When the initial uptake of MoO2Cl2 with no inhibitor on clean C54-type TiSi<sub>2</sub>(001) in comparison with amorphous HfO<sub>2</sub> at a surface OH concentration of 6.7 per nm² (under 10 Pa of precursor) is calculated with transition-state theory on optB88-vdW//r2SCAN+rVV10 (no better than guessing on published processes) (remark: r2SCAN+rVV10 missed its lab check on sticking probabilities; first steps on ideal surfaces, not a film's selectivity; one patch of a glass that a learned potential made; the slab has a lower form; this approach missed its lab check on selectivity; uptake on TiSi2(001) may be too high), the decades of uptake selectivity, TiSi<sub>2</sub>(001) over HfO<sub>2</sub>, at 250 °C is 0.0, the decades of uptake selectivity, TiSi<sub>2</sub>(001) over HfO<sub>2</sub>, at 400 °C is 0.0 and the decades of uptake selectivity, TiSi<sub>2</sub>(001) over HfO<sub>2</sub>, at 550 °C is 0.1.